Calculated properties

| Crystal | Space group | Case | Method | Remark | Result |
|---|---|---|---|---|---|
| polar orthorhombic hafnium oxide | Pca21, no. 29 | F-on-O substitution next to a Hf-site vacancy (F_{O}–V_{Hf}) | r2SCAN | F_O–v_Hf can rearrange into a lower defect | relative energy of the most stable configuration found at 4.8 Å separation (q = -3, closest pair set to zero) 0.83 eV; relative energy of the most stable configuration found at 4.94 Å separation (q = -3, closest pair set to zero) 0.95 eV |
| Ge0.881Si0.119O2 | P42/mnm | random alloy | r2SCAN | - | ΔH_mix 9.0 meV atom⁻¹; interaction parameter of mixing Ω_mix 0.258 eV per shared site; density ρ 6.03 g cm⁻³; (V − V_Vegard)/V_Vegard 0.0 % |
| sulvanite NbCu3Te4 | P-43m, no. 215 | W-on-Nb substitution (W_{Nb}) | r²SCAN+rVV10 with HSE06 band edges | further charges may be stable | number of unpaired electrons in the +1 charge state 0.00; number of unpaired electrons in the 0 charge state 1 |
| cubic ordered AlSb0.75As0.25 | P-43m, no. 215 | As antisite on the Al site (As_{Al}) | r²SCAN+rVV10 with HSE06 band edges | - | FWHM at 300 K of the luminescence from electron capture by a centre of charge +1 0.20 eV |
| o'-phosphorus pentoxide | Pnma, no. 62 | interstitial Cu (Cu_{i}) | r²SCAN+rVV10 with HSE06 band edges | further charges may be stable | (+/2+) thermodynamic transition level above the valence band edge 1.89 eV; (+/2+) thermodynamic transition level below the conduction band edge 5.54 eV; (-/+) thermodynamic transition level above the valence band edge 4.93 eV; (-/+) thermodynamic transition level below the conduction band edge 2.51 eV |
| tetragonal TlCs4SbCl12 | I41/amd, no. 141 | (101) surface, outermost layer Cl (out of TlCl4), subsurface a half layer of Cl, SbCl2 (out of SbCl3) and Cl, from the bulk band edges | HSE06 | - | electron affinity χ 5.57 eV |
| monoclinic In3BiTe6 | P21/m, no. 11 | F-on-Te substitution (F_{Te}), Wyckoff position 2e (0.21, 0.25, 0.57), at the chemical potential limit most favorable to the defect | r²SCAN+rVV10 with HSE06 band edges | further charges may be stable | E_form (E_F at midgap) 0.88 eV |
| CuAlSnSe4 | I-4 | Co on Sn's site | DD-RSH-CAM | further charges may be stable | (2-/0) thermodynamic transition level above the valence band edge 0.73 eV; (2-/0) thermodynamic transition level below the conduction band edge 1.25 eV |
| orthorhombic ordered CoGa0.25Al0.75 | Pmmm, no. 47 | (011) surface, outermost layer CoAl, subsurface CoAl and CoGa | r2SCAN | - | work function Φ 4.25 eV |
| orthorhombic NbAgRb2S4 | Fddd, no. 70 | Nb antisite on the Ag site (Nb_{Ag}), under the most favorable growth conditions for the defect | r²SCAN+rVV10 with HSE06 band edges | - | E_form (E_F at midgap) 2.50 eV |
| monoclinic ZnCu2GeTeS3 | Cm, no. 8 | (20-1) surface, outermost layer Zn, subsurface 2 S, from the bulk band edges | HSE06 | - | electron affinity χ 4.81 eV |
| monoclinic NbAlSr4O8 | P21/c, no. 14 | Li-on-Sr substitution (Li_{Sr}), Wyckoff position 4e (0.21, 0.22, 0.55), at the chemical potential limit most favorable to the defect | r²SCAN with HSE06 band edges | further charges may be stable | formation energy in the +1 charge state with the Fermi level at the valence band maximum 2.21 eV; formation energy in the 0 charge state with the Fermi level at the valence band maximum 1.71 eV; formation energy in the -1 charge state with the Fermi level at the valence band maximum 2.99 eV |
| monoclinic Al2K3As3 | P21/m, no. 11 | Si-on-Al substitution (Si_{Al}) | r²SCAN+rVV10 with HSE06 band edges | - | number of unpaired electrons in the +1 charge state 0.00; number of unpaired electrons in the 0 charge state 1; number of unpaired electrons in the -1 charge state 0.00 |
| Ag2B2SeS3 | C2 | Se on B's site | r²SCAN with HSE06 band edges | - | (0/+) thermodynamic transition level above the valence band edge 0.65 eV; (0/+) thermodynamic transition level below the conduction band edge 2.10 eV; (-/0) thermodynamic transition level above the valence band edge 0.81 eV; (-/0) thermodynamic transition level below the conduction band edge 1.93 eV; (2-/-) thermodynamic transition level above the valence band edge 2.00 eV; (2-/-) thermodynamic transition level below the conduction band edge 0.74 eV |
| cubic GaCuIrNi | F-43m, no. 216 | (110) surface, outermost layer GaCuIrNi, subsurface GaCuIrNi | r2SCAN | - | E_surf 1.91 J m⁻² |
| ordered zinc-blende Si0.5Ge0.5 | - | interstitial K diffusion, charge state +1 | r2SCAN | - | E_mig for diffusion in three dimensions 1.46 eV |
| beta-WLa2O6 | - | La-site vacancy (V_{La}), Wyck. 4a, frac. coords. 0.24 0.05 0.17 | r²SCAN with HSE06 band edges | further charges may be stable | E_ZPL (electron capture, initial charge 0) 3.13 eV; reorganisation energy λ for electron capture by a centre of charge 0 1.83 eV; PL peak position for radiative electron capture by the 0 charge state 1.31 eV; FWHM at 300 K of the luminescence from electron capture by a centre of charge 0 0.87 eV |
| cadmium telluride (CdTe) | - | As-on-Te substitution next to a Cd-site vacancy (As_{Te}–V_{Cd}) | HSE06 | As_Te–v_Cd can rearrange into a lower defect | net magnetic moment of the defect with charge -2 1 Bohr magnetons |
| laurionite-type lead hydroxyiodide | - | O-site vacancy (V_{O}) | DD-RSH-CAM | - | (0/2+) thermodynamic transition level above the valence band edge 1.62 eV; (0/2+) thermodynamic transition level below the conduction band edge 2.61 eV; (2-/0) thermodynamic transition level above the valence band edge 3.72 eV; (2-/0) thermodynamic transition level below the conduction band edge 0.51 eV |
| Al2Mg3Si3O12 garnet | - | Al antisite on the Si site (Al_{Si}), under the most favorable growth conditions for the defect | r²SCAN with HSE06 band edges | further charges may be stable | formation energy in the +1 charge state with the Fermi level at the valence band maximum 2.29 eV; formation energy in the 0 charge state with the Fermi level at the valence band maximum 1.82 eV; formation energy in the -1 charge state with the Fermi level at the valence band maximum 3.57 eV |
| triclinic Ti2O9P2 | P-1, no. 2 | Cl-on-O substitution (Cl_{O}), 2i site at (0.13, 0.78, 0.98), under the growth conditions most favorable for the defect | r²SCAN with HSE06 band edges | further charges may be stable | E_form (E_F at midgap) -0.08 eV |
| TbMn4Al8 | I4/mmm | (110) surface, ending in 2 Mn over 2 Al | r2SCAN | - | work function Φ 4.30 eV |
| rhombohedral Sn3Co2Te3 | R-3, no. 148 | (11-20) surface, outermost layer Te, subsurface Sn3Te2, from the bulk band edges | HSE06 | - | electron affinity χ 3.78 eV |
| monoclinic Al2MnSe2S2 | C2, no. 5 | (010) surface, outermost layer a half layer of Al, subsurface 2 S, from the bulk band edges | r2SCAN | - | ionisation energy 7.45 eV |